Y3PdAg2 intermetallic in P4/mmm (under 0.5 GPa pressure) was studied in rev-vdW-DF2, where its N(E) within ~0.2 eV of EF equals 0.728 states/eV per atom. α′-Ag3In (ε_[111] = +1%, uniaxial) was studied in r²SCAN, where its N(E) within ~0.2 eV of EF equals 0.290 states/eV per atom and its mean carrier speed at the Fermi energy equals 12.67 10⁵ m/s. Mn2BiS (manganese bismuth sulfide) in R-3m was studied in HSE, where its N(E) within ~0.2 eV of EF equals 0.182 states/eV per atom, its spin polarization around the Fermi energy equals 0.63 % and its maximum local spin moment equals 4.572 μ_B. Within OFR2, Pt3Cd2Cu intermetallic in P-3m1 is found to have a N(E) within ~0.2 eV of EF of 0.539 states/eV per atom. Within GGA-PBEsol, HfZr2N (hafnium zirconium nitride) in C2 (ε_[100] = +1%, uniaxial) is found to have a N(E) within ~0.2 eV of EF of 0.602 states/eV per atom, a total energy per atom referenced to zero strain of 0.951 meV per atom and a tension-positive uniaxial stress of 1.730 GPa. Ni4N in Pm-3m (+2.4% biaxial strain in the (001) plane) was studied in GGA-PBEsol, where its N(E) within ~0.2 eV of EF equals 1.685 states/eV per atom, its spin polarization around the Fermi energy equals -48.68 %, its maximum local spin moment equals 0.675 μ_B, its total energy per atom referenced to zero strain equals 15.02 meV per atom and its average in-plane normal stress (+ tensile, − compressive) equals 9.452 GPa. In experiments on unstrained MnS2 (Pa-3), the ordered moment is 5 μB (for Mn, 4.2 K). manganese disulfide (MnS2) in R-3m ((0001)-plane biaxial strain: +1.2%) was studied in optB88-vdW, where its N(E) within ~0.2 eV of EF equals 0.254 states/eV per atom, its mean carrier speed at the Fermi energy equals 1.817 10⁵ m/s, its spin polarization around the Fermi energy equals -21.89 % and its maximum local spin moment equals 2.893 μ_B. La3In2 in Immm (-1.2% biaxial strain in the (010) plane) was studied in GGA-PBEsol, where its N(E) within ~0.2 eV of EF equals 0.863 states/eV per atom, its total energy per atom referenced to zero strain equals 1.825 meV per atom and its average in-plane normal stress (+ tensile, − compressive) equals -0.868 GPa. Ge6SiC in R3m (under uniaxial strain of +1% in the [0001] direction, other dimensions fixed) was studied in DFT-LDA, where its N(E) within ~0.2 eV of EF equals 0.064 states/eV per atom, its total energy per atom referenced to zero strain equals 1.197 meV per atom and its tension-positive uniaxial stress equals 2.017 GPa. TaRuNiCu intermetallic in Pmmm (under biaxial strain of -2.4% in the (001) plane, other dimensions fixed) was studied in LAK, where its N(E) within ~0.2 eV of EF equals 0.182 states/eV per atom and its mean carrier speed at the Fermi energy equals 4.348 10⁵ m/s. Mg4Cu2SnGe (magnesium copper tin germanide) in P-6m2 was studied in OFR2, where its N(E) within ~0.2 eV of EF equals 0.343 states/eV per atom. PtCoO2 (platinum cobalt oxide) in R-3m was studied in DFT-LDA, where its N(E) within ~0.2 eV of EF equals 0.205 states/eV per atom, its mean carrier speed at the Fermi energy equals 5.737 10⁵ m/s, its Drude ħω_p (rms average over x, y and z) equals 4.668 eV, its intraband plasma energy for polarisation parallel to the basal plane equals 5.715 eV, its product of resistivity and electron mean free path, averaged over directions equals 19.77 10⁻¹⁶ Ω m² and its basal-plane ρλ equals 13.19 10⁻¹⁶ Ω m².